Calculated properties

compound & symmetry & case & method & remark & result \\
\hline
Hf$_{2}$TiVO$_{8}$ (hafnium titanium vanadium oxide) & Pm, No. 6 & +2.25% biaxial strain parallel to (010), zero out-of-plane strain & PBEsol & - & calculated band gap 0.2 eV \\
VSe & P63mc & - & PET-OMat-S (machine-learned potential) & - & formation energy -0.3 eV/atom \\
PbSnPBi & R3m, No. 160 & - & PBE+D3(BJ) & - & formation energy 0.2 eV/atom \\
GeSi$_{5}$ & Pmma, No. 51 & -1.6% [010] uniaxial strain & r2SCAN & doubtful: the k-points may have missed a band edge, or a crossing of bands & calculated band gap 0.6 eV \\
goethite (HFeO$_{2}$) & - & +0.5% [100] uniaxial strain & PBE & - & net magnetic moment 0.0 μB/atom \\
ordered Hf$_{0.5}$Ti$_{0.5}$O$_{2}$ & Pmmm, No. 47 & - & PET-OMat-S (machine-learned potential) & - & volume 12 Å³/atom \\
SnPbZr$_{2}$O$_{6}$ (tin lead zirconium oxide) & Pmm2, No. 25 & +1.5% [010] uniaxial strain & LDA & - & hole mass (harmonic mean over directions) 0.585 m_e \\
ordered Hf$_{0.2}$Ti$_{0.8}$N & R$\bar{3}$m, No. 166 & (0001)-plane biaxial strain: -2% & PBEsol & - & density of states within about 0.2 eV of the Fermi level 0.408 states/eV per atom; energy relative to the unstrained cell 13.31 meV/atom; mean in-plane stress, positive in tension -11.07 GPa \\